[HSE] trigonal V₂TiSiC₄ (P3m1): density of states within about 0.2 eV of the Fermi level = 0.267 states/eV per atom
[SCAN] Hf3W3Ge2Si (P-62m): density of states within about 0.2 eV of the Fermi level = 0.905 states/eV per atom